Calculated properties

r²SCAN on r²SCAN+rVV10 geometries run on a free-standing (010) film of 6 cation layers cut from non-polar orthorhombic (Pbcn) Hf0.5Zr0.5O2, indexed on a 4.9 × 5.7 × 5.2 Å cell, Hf and Zr in alternate planes, bare (remark: not checked against measurements; it may have no barrier to the lower form; only metastable) finished: surface energy per unit area (mean of both faces) = 1.42 J m-2, energy measured from that of the bulk P21/c monoclinic structure = 489.1 meV per cation, magnitude of the vacuum potential step across the slab = 0.32 eV
DFT-r2SCAN run on diffusion of the W vacancy along the (112)[1-10] symmetric tilt grain boundary in C11b WSi2 (remark: not checked against measurements) finished: diffusion barrier along [11̄0] = 3.93 eV
B3LYP-D4/C-PCM run on Si-Br scission by OH⁻ (aq., Si(SiH₃)₃-Br cluster for post-halogen-etch Si), reactants plus 6 explicit H2O, etchant conc. 1 M, direct non-adduct route (remark: this method missed its lab check; rough, as its top isn't a saddle) finished: free-energy increase ΔG at 25 °C between the two states identified by ωB97M-V as setting the barrier = 35.5 kJ mol⁻¹
DD-PBE0 on HSE06 geometries run on wurtzite AlN (P63mc), Ge on Al's site next to Mg on Al's site, charge +1, spin 1/2, about Cs symmetry, nucleus: Al with 4 N at 1.87 to 1.91 Å, 1.91 Å from the atom with the most spin finished: quadrupole coupling constant C_Q(²⁷Al) = 5.65 MHz, atomic spin population (Voronoi partitioning) = -0.003 electrons
HSE06 ΔSCF on r²SCAN geometries run on amorphous indium-gallium oxide (3:1 In:Ga), metal with a share of the trapped electrons at interstitial H (charge -1; with two electrons trapped on metals) (remark: not checked against measurements; a learned potential made the glass; most sites may ionize in a larger cell; some sites aren't minima in HSE06; most sites include a lasting rearrangement of the glass; most sites are probably less stable than at charge +1) finished: In 3d binding energy shift scatter (1σ, 48 sites where the selected atom is In) = 0.28 eV
r²SCAN molecular dynamics run on (0001)-oriented ruthenium with 5.3 × 10¹⁴ chlorine atoms/cm² added to its bare surface, recoil ejection of RuCl from the surface, kick along the outward normal to the group fragment of 1 Ru and 1 Cl as a whole with ligands that it shared with its neighbours, which has 9 Ru-Ru and 2 Cl-Ru bonds to the surface and whose Ru lies 1.96 Å below the highest atom, 0.76 nm² cell at 0 K, one trajectory after a recoil of 9.321 eV finished: force pulling the fragment of 1 Ru and 1 Cl back (at 153.76 fs) = 1.20 eV/Å, force pulling the fragment of 1 Ru and 1 Cl back (at 198.42 fs) = 0.70 eV/Å, force pulling the fragment of 1 Ru and 1 Cl back (at 256.47 fs) = 0.30 eV/Å
r²SCAN+rVV10 run on rutile TiO₂ supercell of 12 formula units containing 1 titanium vacancy and 4 V substituting for Ti, most stable configuration found, cell and ions fully relaxed, P1 symmetry, ideal rutile axes (a ≤ b) (remark: not checked against measurements; another form of the cell is lower in this method; the cell is polar, so this may be a frozen ferroelectric's response; undoped rutile TiO2 comes out much too soft; includes local shifts around the defects) finished: ionic polarisation using formal charges = 22.5 μC/cm²
r²SCAN+rVV10 run on β-ZrF₄(100) bearing one additional ZrF₄ unit, added Zr atom (originally bonded to 6 F) carrying 4 tfac (the surface has 4 F fewer; tfac = trifluoroacetylacetonate), in-plane supercell area: 1.54 nm2 (remark: a state may be metastable; crowded by its periodic images) finished: Bader net atomic charge (NAC) of Zr = 2.78 e, overall QTAIM (Bader) charge of the ligands = -2.53 e, outward shift of the Zr atom = 1.32 Å, shortest zirconium–surface bond length = 2.12 Å, number of unbroken bonds between the Zr atom and the surface = 1
r²SCAN ΔSCF on r²SCAN+rVV10 geometries run on amorphous SiO₂ after drying, with 1.4 free OH/nm² and exposed, strained Si centers, C atom (bonded to 3 H and N; one of 4 alike) of intact adsorbed Zr(NEtMe)4, surface coverage 0.69 nm⁻² (remark: not checked against measurements; one small patch, and a learned potential made the glass; the surface is metastable, as it has a lower form; at best metastable, as a reacted form is lower) finished: carbon 1s core-level binding-energy shift relative to gas-phase TEMAZ C bonded to 3 H and N, averaged over 4 atoms = 0.31 eV, initial-state part of the C 1s shift (relative to C bonded to 3 H and N in gaseous Zr(NEtMe)4, a mean over 4 such atoms) = 0.98 eV, final-state (screening) part of the C 1s shift (relative to C bonded to 3 H and N in gaseous Zr(NEtMe)4, a mean over 4 such atoms) = -0.67 eV
r²SCAN+rVV10//rev-vdW-DF2 run on H-H bond scission in adsorbed H₂ to give 2 H* on Rh(211) precovered by 7.5 O nm⁻², periodic surface cell of 1.07 square nanometres (remark: the same calculation in rev-vdW-DF2 missed its lab check on clean surfaces' barriers; any barrier to entering the layer is left out; the slab's lower magnetic state isn't used) finished: transition-state level on the energy profile, with the gas-phase reactant as zero = -0.50 eV
DFT-HSE06 run on zircon-type ZrSiO₄, Mg at an interstitial site (Mgᵢ) (remark: the carriers may be the host's own; a lower state may be missing; a further charge may be stable; this method missed its lab check) finished: maximum stable charge state = 2 e, q_min (lowest stable charge state) = 0.00 e
transition-state theory on RPBE with PBEsol's prefactor run on a single Cu adatom at a close-packed step of Nb(110) (remark: the same calculation in r2SCAN+rVV10 missed its lab check on barriers; the slab's magnetism may be an artefact) finished: step-edge diffusion hop rate per path along the lower side of the step at 25 °C = 3e+07 s⁻¹, step-edge diffusion hop rate per path along the lower side of the step at 100 °C = 2.9e+08 s⁻¹, step-edge diffusion hop rate per path along the lower side of the step at 250 °C = 3.9e+09 s⁻¹, step-edge diffusion hop rate per path along the lower side of the step at 400 °C = 1.6e+10 s⁻¹
r²SCAN+rVV10//rev-vdW-DF2 run on atomic Cl on tetragonal-phase MoSi₂(112), Si termination, precovered by 4.0 PF₃ groups per nm², periodic surface cell of 1.24 square nanometres (remark: the same calculation in rev-vdW-DF2 missed its lab check on clean surfaces; the surface itself rearranges; the layer rearranges into a lower form than its reference; an adsorbed state may be short-lived; the layer has a lower arrangement that the search missed; the search may have missed a lower arrangement of the layer) finished: E_ads (negative if bound) = -4.13 eV
RPBE on rescaled rev-vdW-DF2 geometries run on O in-diffusion at the N-terminated ε-TaN(101̄1) surface, 1.2 O/nm², most stable site at depth ≤ 2.15 Å → most stable site at 2.15–4.3 Å depth (remark: not checked against measurements; metastable, as a structure with a displaced host atom lies lower; a lower minimum on the outer side makes the barrier from there higher; the saddle leads to a state with a displaced host atom; not the effective barrier, as the route passes a lower minimum that would trap the atom) finished: transition-state energy relative to the initial state, excluding zero-point energy = 0.89 eV
binary-encounter-Bethe (BEB) theory on G0W0 levels//ωB97X-D3(BJ) run on gaseous SbCl2, name: antimony dichloride (remark: not checked against measurements) finished: total electron impact ionisation cross-section at 70 eV = 11.6 Å², total electron impact ionisation cross-section at 100 eV = 10.8 Å², total electron impact ionisation cross-section at 200 eV = 8.05 Å², total electron impact ionisation cross-section at 500 eV = 4.49 Å², total electron impact ionisation cross-section at 1000 eV = 2.66 Å²
DD-PBE0 run on interstitial Cl in amorphous In-Ga-Zn oxide (In:Ga:Zn = 1:1:4), at a site where it rests at charge -1 as a chloride ion, with Cl bonded to Zn at 2.43 Å, In at 2.57 Å, Zn at 2.77 Å, Fermi level at the conduction band minimum, against ½Cl2 (remark: a learned potential made the glass; not checked against measurements; one site in one model; includes a lasting rearrangement of the glass) finished: defect formation energy E^f[X^q] for q = -1 = -1.93 eV